First-principles data

## monoclinic Ga2O3, tellurium-on-oxygen substitution, O site with Ga coordination number 3 and average bond distance 1.91 Å, supercell moment 1 μB for charge +1, 0 μB for charge 0
DD-r2SCAN results
remark: one charge is never the lowest (negative U); the host also self-traps holes; such barriers missed their lab check, and real ones can be far lower
Marcus hole-capture barrier, q = 0: 0.68 eV

## diamond cubic Si in Fd-3m, interstitial Au, net spin 1 μB at charge 0 and 0 μB at charge -1, in a metastable form at charge 0
HISS results
remark: one charge is never the lowest (negative U); other motions may carry the capture; the carrier changes its orbital on the way; one vibration describes it poorly; from an extrapolated curve; such barriers missed their lab check, and real ones can be far lower
Marcus hole-capture barrier, q = -1: 0.05 eV

## 4H-SiC in P63mc, silicon divacancy, both defects at cubic (k) sites of the Si sublattice, net magnetic moment 2 μB when the charge is 0 and 3 μB when it is -1
r²SCAN results
remark: the same atoms are lower as another defect; the spin is unsure; may be a broken-symmetry spin state; other motions may carry the capture; such barriers missed their lab check, and real ones can be far lower
Marcus barrier for conduction-band electron capture by the 0 charge state: 0.75 eV

## β-Si3N4 in P63/m, Si on N's site next to a vacancy of N, on the N site with 3 Si neighbours at a mean 1.73 Å and the N site with 3 Si neighbours at a mean 1.74 Å, net spin 0 μB at charge +2 and 1 μB at charge +1, in a metastable form at charge +1
HISS results
remark: such barriers missed their lab check, and real ones can be far lower
Marcus barrier for conduction-band electron capture by the +2 charge state: 1.25 eV
hole capture barrier Eb (classical, CCD, initial charge state q = +1): 1.82 eV
Marcus hole-capture barrier, q = +1: 1.41 eV

## monoclinic HfO2 in P21/c, ruthenium interstitial defect, M_tot = 0 μ_B at q = 0, M_tot = 1 μ_B at q = -1, metastable state at q = 0
HSE results
remark: a lower electronic state was found; one charge is never the lowest (negative U); the host also self-traps holes; such barriers missed their lab check, and real ones can be far lower
Marcus hole-capture barrier, q = -1: 1.34 eV

## wurtzite GaN in P63mc, gold-on-gallium substitution, μ_tot(q = 0) = 2 μB, μ_tot(q = -1) = 1 μB
HSE results
remark: such barriers missed their lab check, and real ones can be far lower
Marcus barrier for conduction-band electron capture by the 0 charge state: 0.86 eV
Marcus hole-capture barrier, q = -1: 0.65 eV

## α-quartz SiO2 in P3221, iron-on-silicon substitution, μ_tot(q = +1) = 3 μB, μ_tot(q = 0) = 4 μB
DD-r2SCAN results
remark: the carrier changes its orbital on the way; such barriers missed their lab check, and real ones can be far lower
Marcus hole-capture barrier, q = 0: 0.09 eV